First-principles data

## ordered Hg0.5Zn0.5I2 in P-4m2, tetragonal
DFT-r2SCAN results
electron band mass: 0.30 m_e